According to r2SCAN meta-GGA, Sr2Si3 (space group Cmcm) has a ΔH_f of -0.45 eV atom⁻¹.

According to TM, rhombohedral W4C3 (space group R-3m) (remark: doubtful: it includes the strain energy of another functional's geometry) has a ΔH_f of 0.13 eV atom⁻¹.